Simulation summary

Formula; Symmetry; Functional; Remark; Alloy formation enthalpy from the Fmm2 parent compounds Cu₂ZnZrSe₄ and Ag₂ZnZrSe₄ [meV atom⁻¹]
Zr₂Zn₂AgCu₃Se₈; C2; hybrid DFT (HSE06); doubtful: it includes the strain energy of another functional's geometry; 8.863